Computed values

According to r²SCAN+rVV10, Mo(NMe2)4 adsorbed on bare W(110) (coverage 0.88 per nm², intact) (remark: this method missed its lab check; partly dissociated, with a bond stretched by over 18%; at best metastable, as a reacted form is lower in r2SCAN+rVV10) has an adsorption energy, negative when adsorption is favourable of -4.86 eV.

At the HSE level, a Cr-for-In substitution in bixbyite In2O3 (space group Ia-3) (spin-1 defect with charge +1, at the indium site surrounded by 6 oxygen atoms at an average of 2.19 Å, symmetry close to C2) shows a total spin-up minus spin-down population of the Cr atoms of 2.07 electrons, a total spin-up minus spin-down population of the In atoms of 0.03 electrons and a total spin-up minus spin-down population of the O atoms of -0.10 electrons.

According to RPBE + transition-state theory with r²SCAN vibrations, V_Os at the Al-terminated (100) surface of CsCl-type OsAl (unreconstructed surface, lowest-energy termination) (remark: the same calculation in r2SCAN missed its lab check on pure metals' adatoms; uses lower magnetic states in which it wasn't relaxed) has a common logarithm of the diffusion coefficient of the individual defect in cm²/s at 300 °C of -22.4, a common logarithm of the surface mass-transport product δD (cm³/s) in stoichiometric material at 100 °C of -51.2, a common logarithm of the surface mass-transport product δD (cm³/s) in stoichiometric material at 300 °C of -36.0 and a common logarithm of the surface mass-transport product δD (cm³/s) in stoichiometric material at 400 °C of -31.8.

According to HSE06-D3//r²SCAN+rVV10, SiH3(NMe2) adsorbed on bare AlN(10-10) (coverage 1.08 per nm², intact) (remark: not checked against measurements; at best metastable, as a reacted form is lower in r2SCAN+rVV10) has an adsorption energy, negative when adsorption is favourable of -2.36 eV.

At the r²SCAN+rVV10 level, the reaction B-N + H2 → B-H + H-N of one molecule with one B-N bond in amorphous SiBCN with 8% H (modelled as Si28B24N54C8H10) (at one 1.4 Å bond picked as typical, with the attacked B bonded to 2 N and 1 C, and the leaving N to 1 H, 1 B and 1 Si at angles of 120° and 123° to the bond) (remark: this method missed its lab check on reaction energies; the glass is a bond-switching model; this glass's gap and easiest reactions may be those of defects; the attacked bond doesn't fully break) shows a ΔG of reaction at 25 °C, 1 bar per gas of 1.24 eV, a ΔG of reaction at 400 °C, 1 bar per gas of 1.74 eV and a ΔG of reaction at 900 °C, 1 bar per gas of 2.43 eV.

According to r²SCAN+rVV10, the etch step (*O)2SiF2 + CHF3(g) → (*O)SiF3 + *OCHF2 (CHF3 breaking the Si-O back bond; once the site has reacted with 1 HF) on amorphous SiO2 surface with a coverage of 4.1 OH/nm² (at the silicon atom that originally has 1.57 and 1.58 Å Si-F bonds and 1.60 and 1.61 Å Si-O bonds, losing the 1.61 Å bond, 1.45 nm² per cell) (remark: not checked against measurements; one patch of a glass that a learned potential made; one site of one small amorphous model; the surface is metastable, as it has a lower form) has an energy change on adsorption of the intact reactant (negative if bound) of -0.41 eV, a ΔE (separated reactants → product) of -0.43 eV and a reaction energy E_rxn of product formation at the best site located, referenced to infinitely separated reactants of -0.62 eV.

At the one-shot HSE06 on r²SCAN+rVV10 orbitals and geometries level, a free-standing (111) film of 4 cation layers cut from polar orthorhombic (Pca21) HfO2 (polar axis c, bare) (remark: not checked against measurements) shows a bulk energy of the parent phase with respect to monoclinic P21/c bulk of 71.9 meV per cation.

According to rev-vdW-DF2, CH3 adlayer on the Mo(110) surface (supercell area of 1.12 nm²) has a WF at 0.9 per nm² of 4.57 eV, an adsorbate Bader charge, averaged over the adlayer, at 0.9 adsorbates/nm² of -0.51 e, a WF at 3.6 per nm² of 3.90 eV, an adsorbate Bader charge, averaged over the adlayer, at 3.6 adsorbates/nm² of -0.54 e, a WF at 5.3 per nm² of 3.56 eV and an adsorbate Bader charge, averaged over the adlayer, at 5.3 adsorbates/nm² of -0.54 e.

According to RPBE ΔSCF on r²SCAN+rVV10 geometries, a surface Cu atom (bonded to 9 Cu, and to C of the adsorbate; 0.1 Å above the adsorbate-free surface's top heavy atom; one of 6 alike) beside reacted InMe3 (split into CH3In (on Cu) and 2 × CH3 (on Cu)) on bare Cu(111) surface (θ = 1.14 nm⁻²) (remark: its lab check passed, but had no case like this; other products may be lower) has a Cu 2p3/2 core-level binding energy relative to EF (calibrated against one experimental peak) of 932.64 eV and a Cu 2p3/2 core-level shift with respect to the substrate line of -0.17 eV.

According to rev-vdW-DF2, the reaction Al(C2H5)(Cp)* → Al(C2H5)* + (Cp)* on Al-terminated Al3Ti(110) (remark: the saddle has no imaginary mode on a rigid slab) has a TS Al···C distance (bond cleavage) of 2.85 angstrom, a net QTAIM charge on the adsorbate in the transition state of -0.65 e and a ZPE correction to Ea,fwd of 0.00 eV.

At the r²SCAN with semicore states level, an O atom (bonded to 1 In, 2 Ga and 1 Zn at 1.87 to 2.22 Å) in a-InGaZnO4 (cooling rate 270 K/ps) (quenched sample no. 5, free of defects) (remark: such values missed their lab check; a learned potential made the glass) shows a C_Q (e²qQ/h) of ¹⁷O of 4.04 MHz.

According to ωB97M-V//ωB97X-D3(BJ), the gas-phase dissociative electron attachment e⁻ + Ir(MeCp)(CO) → Ir(CO) + MeCp⁻ (remark: not checked against measurements; a ground state's spin is unsure) has a thermochemical reaction threshold ΔE(0 K) of 1.56 eV.

At the HSE06 on r²SCAN geometries level, an O atom (bonded to 1 In and 2 Zn; 3.08 Å from the defect) at an O vacancy holding two H (charge +2; as one H on metal and a hydroxyl; the missing O was bonded to 1 In, 1 Ga and 2 Zn; nearest metals Zn at 1.7 Å, Ga at 2.0 Å, Zn at 2.1 Å, In at 3.0 Å and Ga at 3.4 Å) in In-Ga-Zn oxide (amorphous, 3:1:2 metal atomic ratio) (remark: such values missed their lab check; a learned potential made the glass; includes a lasting rearrangement of the glass) shows a C_Q (e²qQ/h) of ¹⁷O of 4.87 MHz.

According to r²SCAN ΔSCF on r²SCAN+rVV10 geometries, a surface As atom (bonded to 3 Ga, and to Hf of the adsorbate; 0.2 Å below the adsorbate-free surface's top heavy atom; one of 2 alike) beside intact adsorbed HfCl4 on bare GaAs(110) (coverage 0.74 per nm²) (remark: its lab check passed, but had no case like this; its calibration, in a metal, may not carry over) has an As 3d5/2 core-level binding energy (CLBE, from the surface's pre-adsorption vacuum level, aligned to one measured peak) of 45.59 eV.

At the HSE level, a Sb-for-Al substitution in alpha-Al2O3 (space group R-3c) (neutral charge state) shows a smallest eigenvalue of the on-site force-constant matrix of Sb of 17.1 eV/Å², an on-site force constant of Sb along the intermediate principal axis of 23.8 eV/Å² and a Sb self-force constant along the stiffest principal axis of 23.8 eV/Å².

At the ωB97M-V//r²SCAN+rVV10 level, the reaction Ga* + F* + SiCl4(g) → GaCl* + SiFCl3(g) at a top Ga atom (originally bonded to 5 F) on five-coordinate site of GaF3(01-12) (2.01 nm² supercell) (remark: not checked against measurements; a state may be metastable) shows a ligand uptake energy (negative = exothermic) of -0.60 eV.

At the PBE0-D3(BJ) level, gaseous YMeCl2 shows a molecular dipole moment of 1.31 D, a highest occupied molecular orbital eigenvalue, ε_HOMO of -7.36 eV, a calculated H-L gap of 4.89 eV, a ZPVE of 91.5 kJ/mol, a standard molar entropy at 298 K of 370 J/(mol K) and a harmonic ν̃ of the most intense IR band of 357 cm⁻¹.

At the HSE level, In on Zr's site in monoclinic ZrO2 (space group P21/c) (charge -1) shows a 7th shortest In–O interatomic distance of 2.37 angstrom and a k_stretch(In–O) for the 7th nearest O of -0.1 eV/Å².

According to rev-vdW-DF2, CH3CH2CH2CH2* → CH3CH2CH2CH* + H* on the Si-terminated C54-TiSi2(111) surface (remark: this method missed its lab check) has an activation energy from the adsorbed reactant of 0.89 eV.

According to B2GP-PLYP-D3(BJ)//ωB97X-D3(BJ), the gas-phase dissociative ionization e⁻ + MoCp2F2 → MoCpF2⁺ + Cp + 2 e⁻ (remark: not checked against measurements; a ground state's spin is unsure) has a thermochemical reaction threshold ΔE(0 K) of 9.94 eV.

At the harmonic transition-state theory on rev-vdW-DF2 level, dissociation of adsorbed cyclo[C(CH2CH3)CH2CH2CHCHCH] into cyclo[C(CH2CH3)CH2CHCHCHCH]* and H* on Ru(10-15) (remark: this method missed its lab check on barriers) shows a log₁₀ of the forward rate constant kf (s⁻¹) at 200 °C of 11.3, a log₁₀ of the forward rate constant kf (s⁻¹) at 300 °C of 11.5, a log₁₀ of the forward rate constant kf (s⁻¹) at 400 °C of 11.7, a log10 of the reverse rate constant in s⁻¹ at 300 °C, per site at unit coverages of 7.1 and a log10 γ at 300 °C, γ = reaction probability per gas-surface collision of 0.0.

At the r²SCAN level, an O atom (bonded to 2 Ga and 1 Zn; 2.85 Å from the defect) (the higher in shift of 2 such) at an O vacancy holding two H (charge 0; as two H on metals; the missing O was bonded to 3 Ga; nearest metals Ga at 1.6 Å, Ga at 2.2 Å, Ga at 3.1 Å, Zn at 3.2 Å and Ga at 3.3 Å) in amorphous Ga-Zn oxide (Ga:Zn = 2:1) (remark: not checked against measurements; a learned potential made the glass; with the core hole its sign may differ) shows an initial-state contribution to the O 1s binding energy shift from the average over O atoms in the defect-free film of 0.26 eV and an initial-state ΔBE(O 1s) vs. the same atom without the defect of 0.00 eV.

At the CCSD(T)//ωB97X-D3(BJ) level, the gas-phase dissociative ionization e⁻ + MoO2EtCl → MoO2Et⁺ + Cl + 2 e⁻ (remark: not checked against measurements; some of this molecule's thresholds have a large triples correction) shows a thermochemical reaction threshold ΔE(0 K) of 12.47 eV.

At the ωB97X-D3(BJ) level, the gas-phase oxygen atom transfer reaction PtCl2(CO) + N2O → PtOCl2(CO) + N2 shows a transition-state entropy at 298 K and 1 bar (relative to the separated reactants, triplet path, step 2 of 2) of -135.2 J/(mol K) and a zero-point contribution to the transition-state enthalpy (relative to the separated reactants, triplet path, step 2 of 2) of -8.0 kJ/mol.